First-principles data

crystal  symmetry  method  result
K4AuBr3  Cmmm  r2SCAN+rVV10  elastic constant (C11) 28.1 GPa; elastic constant (C12) 3.9 GPa; elastic constant (C13) 19.1 GPa; elastic constant (C22) 43.1 GPa; elastic constant (C23) 3.7 GPa; elastic constant (C33) 27.5 GPa
CdZn$_{3}$Te$_{4}$ (cadmium zinc telluride)  P$\bar{4}$3m  r2SCAN+rVV10  electrons per atom (filled shells, Te 5p) 5.1; band centre from the valence band top (filled shells, Te 5p) -2.35 eV
TlGeTaS$_{5}$  P$\bar{1}$  DFT-r2SCAN  volume 24.5 Å³/atom
PbCo$_{3}$(CO$_{3}$)$_{4}$  R32  DFT-HSE06  computed least direct gap 4.49 eV; computed band gap with spin-orbit coupling 4.43 eV
Fe5Co2  C2/m  DFT-r2SCAN  log moment slope with log volume 0.48; hydrostatic bulk modulus 190 GPa
NaMgSnCl6  P-31c  r2SCAN+rVV10  volume 24.8 Å³/atom
intermetallic ScNb  P2$_{1}$/m  DFT-r2SCAN  computed band gap 0.00 eV
Al$_{2}$SnSe$_{4}$ (aluminum tin selenide)  Cccm  r2SCAN+rVV10  density 4.56 g/cm³